DFT results

Calculations on an O atom (bonded to 4 In; 2.87 Å from the defect) at interstitial H (charge -1; as a hydroxyl; nearest metals In at 2.3 Å, In at 2.7 Å, In at 2.7 Å, In at 2.8 Å and In at 3.1 Å) in amorphous In2O3 with LAK on r2SCAN geometries (remark: such values missed their lab check; a learned potential made the glass; it may ionize in a larger cell; metals trap two of the electrons, and in HSE06 such forms are almost never as stable as charge +1; includes a lasting rearrangement of the glass; the sign means little, as η is near 1) yield a quadrupole coupling C_Q of ¹⁷O of -1.99 MHz.

With HISS + one-dimensional multiphonon theory with HSE06 coupling, we obtain for the Sn–Ta complex (Sn<sub>Hf</sub>–Ta<sub>Hf</sub>) in monoclinic HfO<sub>2</sub> (net magnetization 1 μB (q = 0), 0 μB (q = -1)) (remark: one charge is never the lowest (negative U); such values missed their lab check badly, and real capture can be far faster) a direct multiphonon capture cross-section at 300 K (electron capture at charge 0) of 1.7e-15 cm².

Calculations on the C–C complex (C<sub>Ge</sub>–C<sub>Ge</sub>) in Ge (total magnetization (μB): 0 for q = -2, 1 for q = -3, metastable minimum for q = -2) with hybrid DFT (HSE06) (remark: the pair isn't bound at some charges) yield a transition level above valence band (-2/-3) of 0.67 eV and a transition level below conduction band (-2/-3) of 0.12 eV.

Calculations on ring fragment cyclo[CH<sub>2</sub>CH<sub>2</sub>CH<sub>2</sub>CHCH] adsorbed on the Al-terminated Ni<sub>2</sub>Al<sub>3</sub>(10-11) facet with r2SCAN+rVV10//rev-vdW-DF2 (remark: the same calculation in rev-vdW-DF2 missed its lab check on binding energies) yield a harmonic free energy of adsorption at 10 Pa (200 °C) of -0.39 eV, a harmonic free energy of adsorption at 10 Pa (300 °C) of -0.12 eV and a harmonic free energy of adsorption at 10 Pa (400 °C) of 0.16 eV.